Calculated properties

At the PET-OMAD-S (machine-learned potential) level, LaAuGa6 (P4/mmm) shows a formation energy of -0.38 eV/atom.
In the lab, PbO2 (β, P42/mnm) shows an optical gap of 1.7 eV. According to HISS+SOC, pyrite-type plumbic oxide has a calculated band gap of 0.88 eV.
At the r²SCAN level, PbTi2SnO6 (Amm2) (+3.6% biaxial strain in the (001) plane) shows a lowest optical phonon at the zone centre (negative if imaginary) of 54.42 cm⁻¹, a mean electronic relative permittivity of 6.272 and a long-wavelength refractive index (mean over directions) of 2.505.
According to PET-MAD-S 1.6 (machine-learned potential), LiRhSSe (R3m) (remark: doubtful: the cell is unstable against strain in DFT) has an elastic constant C11 of 135.4 GPa, an elastic constant C12 of 57.19 GPa, an elastic constant C13 of 32.15 GPa, an elastic constant C33 of 90.13 GPa and an elastic constant C44 of -16.45 GPa.
According to PBE0-1/3, InGeO3 (P-31m) has a volume of 14.4 Å³/atom.
At the GGA-PBEsol level, CdZnSn (P6_3mc) shows a resistivity times mean free path, ρλ (along c) of 10.94 10⁻¹⁶ Ω m².
According to r²SCAN, Ba2Au (R-3m) has a resistivity from phonons at 300 K (in the basal plane) of 55.18 μΩ cm, a resistivity from phonons at 300 K (along c) of 41.94 μΩ cm, an electron-phonon coupling constant λ of 0.376 and an electrons' mean free path at 300 K of 5.337 nm.
At the EAM (force field) level, TiTa3 (C2/m) shows a volume of 17.9 Å³/atom.
According to optB88-vdW, BaRh2Ga3 (P6/mmm) (remark: doubtful: it includes the strain energy of another functional's geometry) has a formation energy of -0.54 eV/atom.
According to r²SCAN, W4Nb3Mo (Cm) (+1.5% biaxial strain in the (001) plane) has a volume of 16.8 Å³/atom.
At the HSE level, Ga2Al2P3As (P3m1) shows a formation energy of -0.60 eV/atom.
At the r2SCAN+SOC level, Mg2Zn3STe4 (R3m) shows a calculated band gap of 1.49 eV.